| Formula | Space group | Method | Total energy with respect to the R3c structure [meV/atom] |
|---|---|---|---|
| lithium metatantalate | Cmcm | PBE | 148.0 |